DFT results

rock-salt BaS (Fm-3m)
functional: r2SCANh
static dielectric constant ε_0: 12.7
expt.: static permittivity 11.3